Computed values

Q: What does r2SCAN+rVV10 with HSE06 band edges give for a cadmium-site vacancy (VCd) in BeCdTe₂ (I4̄2d)?
A: The unpaired-spin count for q = -1 is 1 and the unpaired-spin count for q = -2 is 0.00.

Q: What does r2SCAN with HSE06 band edges give for C on Si's site in Al4SiC4 (P63mc)?
A: The unpaired-spin count for q = +1 is 1 and the unpaired-spin count for q = 0 is 0.00.